{"compound": "lithium palladium hydride LiPdH3", "space_group": "Pm-3m, cubic", "method": "DFT (r2SCAN)", "magnetic moment [μB/atom]": 0.00}
{"compound": "HgIn2S4", "space_group": "Fd-3m", "method": "r2SCAN+rVV10", "magnetic moment [μB/atom]": 0.00}